According to r²SCAN+rVV10, FrAs₂S₄ (space group P1̄) has an energy above hull of 23 meV/atom, a density of 4.32 g/cm³ and a formation energy with spin-orbit coupling of -0.497 eV/atom. At the r2SCAN level, Y₈GeAs₄S₃ (space group R3̄m) shows a reflectance (450 nm) of 31 %, a reflectance (550 nm) of 27 %, a reflectance (633 nm) of 28 % and a reflectance (650 nm) of 28 %.